Formula; System; Method; Remark; C_Q (e²qQ/h) of ¹⁷O [MHz]
amorphous oxide of In and Ga in the atomic ratio 2:1; "O atom (bonded to 1 In and 2 Ga; to 2 In and 2 Ga without the defect; 2.91 Å from the defect) at an O vacancy (charge 0; the missing O was bonded to 2 In and 2 Ga; nearest metals In at 1.8 Å, Ga at 1.8 Å, In at 2.1 Å, Ga at 2.3 Å and Ga at 3.7 Å)"; LAK on r2SCAN geometries; "such values missed their lab check; a learned potential made the glass"; -3.44